{"formula": "SF6/GaN(0001) with OH and H2O on the top-layer Ga atoms in a 3:1 ratio", "case": "not dissociated, surface concentration 0.95E14 cm-2", "xc": "r2SCAN+rVV10", "remark": "the slab has an unscreened polarization field; the surface is metastable, as it has a lower form", "distortion energy of the surface on adsorption [eV]": 0.00, "E_def(adsorbate) [eV]": 0.00, "interaction energy between the deformed adsorbate and the deformed surface [eV]": -0.24, "nonlocal correlation contribution to the adsorption energy (dispersion) [eV]": -0.18}